Crystal; Method; Formation energy per atom [eV per atom]
B2 CdLa; DFT-PBEsol; -0.31